compound	space group	system	theory	remark	result
silicon (001) (clean, 2x1 reconstruction)	-	gain peak (mostly the antisymmetric C-H stretch of CH3 bonded to Si) in the infrared difference spectrum (after less before, reacting groups only, field normal to the surface, 20 cm-1 line width) of the step SiH3CH3(g) → SiH2CH3* + H* (at the two atoms of one dimer (bare Si and bare Si)), 2.4 nm² cell	r2SCAN+rVV10	the product may have lower forms	vibrational frequency in the harmonic approximation 3103 cm^-1
Q³ α-cristobalite SiO2(101) surface (4.9 SiOH nm⁻²)	-	band of the O-H stretch of hydrogen-bonded OH bonded to Si (one mode per cell) at the reacting site after the step O-H* + Hf(NEtMe)4 → O-Hf(NEtMe)3* + HNEtMe, 1.6 nm² cell	r2SCAN+rVV10	such values missed their lab check in r2SCAN+rVV10; the product may have lower forms	vibrational frequency in the harmonic approximation 2641 cm^-1; harmonic frequency with H replaced by D 1944 cm^-1
monoclinic HfO2	P21/c	interstitial H, charge +1, C1 symmetry, local vibrational mode: the 2nd highest of 2, a bend or wag of H across its bond to O	HSE06 at r2SCAN's lattice	-	vibrational frequency in the harmonic approximation 983 cm^-1
beta-Si3N4	P63/m	Al on Si's site next to Si on N's site, charge +4, Cs symmetry, local vibrational mode: the 3rd highest of 3, mostly of atoms other than the defect's Al, in a phonon gap	PBEsol at r2SCAN's lattice	its lab check passed, but had no case like this; may lie within the host's longitudinal optical band	vibrational frequency in the harmonic approximation 770 cm^-1